DFT results

ZrNbN2 [#156], sheared by +1.5% between the [1-100] and [0001] axes by DFT-LDA → mean nearest-neighbor separation 2.024 Å, minimum first-shell distance around N 1.978 Å, d_max from N to its first coordination shell 2.120 Å